First-principles data

Formula; Space group; Method; Remark; Calculated Eg [eV]; lab value
cubic platinum diarsenide; Pa-3; PBEsol; -; 0.2; band gap 0.5 eV (ceramic, thermal gap, approximate, resistivity vs temperature)
triclinic In8CAs7HS31; P1; HSE06; -; 2.4; -
NdAl3C3; R3m; r2SCAN+rVV10; 4f levels left out; 0.7; -
orthorhombic Ta2Si3As; Cmcm; r2SCAN; -; 0.0; -
monoclinic KAlTe2; C2/c; HSE06; -; 2.9; -
triclinic InGaAl2Te6; P1; HSE06; -; 1.2; -
orthorhombic Na5InO4; Pmmn; HSE06; -; 3.3; -
triclinic Cs6Ta5NbBrF35; P1; r2SCAN+rVV10; -; 3.7; -
orthorhombic Sr2Be3Al2O8; Pmn2_1; HSE06; -; 5.7; -
orthorhombic BaBi2Te4; Pnma; HSE06; -; 1.3; -
B2AsP; P3m1; HSE06; -; 1.7; -
tetragonal Th2N2Te; P4_2/nmc; HSE06; -; 2.4; -
monoclinic Ti5Re2O14; P2_1/c; HSE06; -; 1.6; -
orthorhombic NaLiO; Pnma; HSE06; -; 5.4; -
monoclinic AgGa11O12F12; C2; HSE06; -; 2.4; -
rhombohedral CsTlMgSnO4; R3; r2SCAN; -; 3.4; -
hexagonal Cu2TiO3; P6_3/mmc; HSE06; -; 3.8; -
PbGd12In3O24; R-3; HSE06; -; 1.1; -
monoclinic CsKIn2F6; Pc; HSE06; -; 4.7; -
tetragonal ordered In0.75Ga0.25N; I-42m; HSE06; -; 0.9; -
triclinic Ag11Cd6HfSn5MoTe12Se12; P1; HSE06; -; 0.3; -
trigonal Li13CuZr7N14; P3; HSE06; -; 2.6; -
tetragonal Zn4N2BrCl; I-42m; r2SCAN; -; 1.2; -
tetragonal Rb5Ag42; P4/mmm; r2SCAN+rVV10; -; 0.0; -
Al2Te5; C2/c; r2SCAN+rVV10; -; 1.2; -
t-barium tin tetrafluoride; -; HSE06; -; 4.4; -
As2O5; C2/c; HSE06; -; 4.3; -
cubic LiTaIrGa; F-43m; HSE06; -; 1.4; -
orthorhombic lead monoxide; Ibam; G0W0 with spin-orbit coupling; -; 3.0; PbO (phase not stated): band gap 2.0 eV
orthorhombic Hf2O3Te; Pca2_1; HSE06; -; 1.8; -
tetragonal AgI; P4/nmm; HSE06+D3; -; 2.3; AgI (phase not stated): band gap 2.8 eV (298 K)
orthorhombic gold; Pmmm; r2SCAN+rVV10; -; 0.0; Au (Fm-3m): band gap 0 eV (a metal, no gap)